ScNiPtGa (P-3m1) was studied in DFT (r2SCAN), where its ε′(633 nm) equals -4.5 and its imaginary part of the dielectric function at 633 nm equals 18. La3FeSb (Pm-3m) was studied in r2SCAN+rVV10, where its ε′(633 nm) equals 9.4 and its imaginary part of the dielectric function at 633 nm equals 18. Within DFT (r2SCAN), Lu6Ni2Sn (Immm) is found to have an ε′(633 nm) of -1.4 and an imaginary part of the dielectric function at 633 nm of 19. Y2Cu5Zn5 (Pmmm) was studied in DFT (r2SCAN), where its ε′(633 nm) equals -13 and its imaginary part of the dielectric function at 633 nm equals 8.1. Zr4GeC3 (P63/mmc) was studied in DFT (r2SCAN), where its ε′(633 nm) equals 2.0 and its imaginary part of the dielectric function at 633 nm equals 19. Pd4Pt4Te (I4/mmm) was studied in DFT (r2SCAN), where its ε′(633 nm) equals -19 and its imaginary part of the dielectric function at 633 nm equals 25. MgZrPt4Zn2 (P4/mmm) was studied in DFT (r2SCAN), where its ε′(633 nm) equals -1.7 and its imaginary part of the dielectric function at 633 nm equals 17. Within DFT (r2SCAN), ScZr3In4 (P4/mmm) is found to have an ε′(633 nm) of 4.0 and an imaginary part of the dielectric function at 633 nm of 17. Within DFT (r2SCAN), Ca2RhZn6 (P-3m1) is found to have an ε′(633 nm) of -13 and an imaginary part of the dielectric function at 633 nm of 18. Hf2MoCu (Fm-3m) was studied in DFT (r2SCAN), where its ε′(633 nm) equals -6.5 and its imaginary part of the dielectric function at 633 nm equals 24. Within DFT (r2SCAN), HfZrIrCu (F-43m) is found to have an ε′(633 nm) of -5.5 and an imaginary part of the dielectric function at 633 nm of 11. Within DFT (r2SCAN), Zr4RhCd (P4/mmm) is found to have an ε′(633 nm) of 2.4 and an imaginary part of the dielectric function at 633 nm of 27. TaVGaC (P-3m1) was studied in DFT (r2SCAN), where its ε′(633 nm) equals 6.0 and its imaginary part of the dielectric function at 633 nm equals 20. CaLaNi4Sn2 (P-6m2) was studied in DFT (r2SCAN), where its ε′(633 nm) equals -0.39 and its imaginary part of the dielectric function at 633 nm equals 11. Within DFT (r2SCAN), PtAu2Zn4 (Cmmm) is found to have an ε′(633 nm) of -15 and an imaginary part of the dielectric function at 633 nm of 12. Within r2SCAN+rVV10, Sb4Te2S (R-3m) is found to have an ε′(633 nm) of 20 and an imaginary part of the dielectric function at 633 nm of 36.